Simulation summary

WTiO4 in Cmmm / PET-MAD-S 1.6 (machine-learned potential) (remark: without LO-TO splitting) / highest phonon wavenumber at q = 0 (without LO–TO splitting): 693 cm⁻¹
AlAsInSb in R3m, #160 / PBE / mean atomic volume: 30 Å³ per atom
NbW in Pm-3m, #221 / PBEsol / formation enthalpy: 0.0 eV/atom
Cd4HfO8Sn in P2/m, #10, pressure: 7.5 GPa / PBE (remark: doubtful) / directionally averaged hole effective mass (harmonic mean): 2.155 m₀
ScTlSeTe in R3m / r²SCAN (remark: doubtful: it includes the strain energy of another functional's geometry) / formation enthalpy: -1.3 eV/atom
CdHgSe3Zn in P3m1, #156 / PET-MAD-S 1.6 (machine-learned potential) / formation enthalpy: -0.6 eV/atom
AuO2Sc in R-3m, #166 / LDA / directionally averaged hole effective mass (harmonic mean): 0.305 m₀
ScMn6GaSn5 in P-6m2 / PBE / maximum spin magnetic moment on a single atom: 2.420 Bohr magnetons
Ge3Mo2Si5Ta2 in Amm2, #38 / r²SCAN / mass density: 8.659 g/cm^3 / average nearest-neighbor distance: 2.655 Å / lattice constant a: 9.280 Å / lattice parameter b: 4.651 Å / cell length c: 8.106 Å / avg. NN distance at the Ta site (10 neighbors): 2.683 Å
Ge5Si4Sn in Cm, #8, under biaxial strain of +1.2% in the (010) plane / HSE06@PBE / computed smallest valence-to-conduction band gap at the same k-point: 1.003 eV
AlIn2N3 in Cmc2_1, #36, under biaxial strain of -2.4% in the (100) plane / PW91 / mean atomic volume: 14 Å³ per atom
silicon monophosphide (SiP), two-dimensional crystal, strained +2% along both in-plane axes / PBEsol / ionisation energy: 5.8 eV
AgI2Rb in P-3m1, #164, pressure: 4 GPa / PET-MAD-S 1.6 (machine-learned potential) / mean atomic volume: 33 Å³ per atom
B2 CuTi in Pm-3m, #221 / LDA / average DOS within approximately ±0.2 eV of the Fermi level: 1.397 states/eV per atom / average electron speed at the Fermi level: 2.347 10⁵ m/s / spin polarization around the Fermi energy: 1.31 % / maximum spin magnetic moment on a single atom: 0.325 Bohr magnetons
TaNb4N5 in R-3m, at 8 GPa / PBE / average DOS within approximately ±0.2 eV of the Fermi level: 0.443 states/eV per atom
BrCl2K3 in P-6m2, #187, P-6m2 ordering, 25% unlike pairs / PBE / mass density: 2.192 g/cm^3 / average nearest-neighbor distance: 3.221 Å / lattice constant a: 4.442 Å / cell length c: 23.77 Å
AgCo2Cu in P-6m2, #187 / r²SCAN / net magnetic moment μ: 0.9 μ_B/atom
Cr4FeMnS8 in F-43m, #216, uniaxial strain ∥ [110]: -3% / SevenNet-0 (machine-learned potential) (remark: not the ground state) / mean atomic volume: 18 Å³ per atom
NbPtRu5Ta in Pmm2, #25, under biaxial strain of -1% in the (001) plane / PBEsol / average DOS within approximately ±0.2 eV of the Fermi level: 0.937 states/eV per atom / energy relative to the unstrained structure: 4.257 meV/atom / average of the two in-plane principal stresses (tension taken as positive): -4.697 GPa
CdHgZr2S6 in R32 / PBEsol / mean atomic volume: 22 Å³ per atom
CdSSeZn in P3m1, #156, +3.6% uniaxial deformation along [0001], cell otherwise fixed / LDA / energy relative to the unstrained structure: 11.17 meV/atom / stress along the uniaxial loading direction (positive for tension): 4.285 GPa
MoN2Ti in P-6m2, #187, pressure: 3 GPa / PBEsol / mean atomic volume: 10 Å³ per atom
GaBP2 in R3m, +1.6% biaxial strain in the (0001) plane, other dimensions held / PBE / average electron effective mass: 0.34 m₀
CoTe in P63/mmc / PBEsol / mass density: 9.268 g/cm^3 / average nearest-neighbor distance: 2.576 Å / lattice constant a: 3.852 Å / cell length c: 5.201 Å / avg. NN distance at the Co site (8 neighbors): 2.582 Å [observed: density = 8.8 g/cm³ (hexagonal, 298 K), a = 3.89 Å (hP4)]
FeIn2MnO6 in R3, #146 / PBE (remark: not the ground state) / average DOS within approximately ±0.2 eV of the Fermi level: 0.571 states/eV per atom / spin polarization around the Fermi energy: -95.52 % / maximum spin magnetic moment on a single atom: 3.557 Bohr magnetons
MoS8TiW2 in P3m1, #156, uniaxial strain ∥ [11-20]: -1.5% / GFN1-xTB (tight binding) / energy relative to the unstrained structure: 1.965 meV/atom / stress along the uniaxial loading direction (positive for tension): -2.534 GPa
orthorhombic calcium dichloride in Pnnm, #58 / LDA / formation enthalpy: -2.6 eV/atom [observed: formation enthalpy = -2.7464 eV/atom (hydrophilite, 298 K)]
zinc telluride (ZnTe), under biaxial strain of +0.75% in the (001) plane / GW (G₀W₀@PBE) / computed smallest valence-to-conduction band gap at the same k-point: 2.189 eV [observed: unstrained ZnTe (cubic, F-43m): band gap = 2.25 eV (300 K)]
t-zirconium(IV) oxide / GW (G₀W₀@PBE) / computed smallest valence-to-conduction band gap at the same k-point: 5.670 eV [observed: ZrO2 (tetragonal, P42/nmc): smallest direct gap = 5.87 eV (film, nanostructure, 5 nm layers in Al2O3 nanolaminate, Al2O3 absorption subtracted, optical transmission and reflection)]
MoO6W in P4/mmm, #123, pressure: 15 GPa / PBEsol / computed bandgap energy: 0.0 eV
Li2NbO6Sb in R3, #146 / SevenNet-0 (machine-learned potential) / formation enthalpy: -2.1 eV/atom
AlInO3 in R32, #155 / WC / computed bandgap energy: 2.2 eV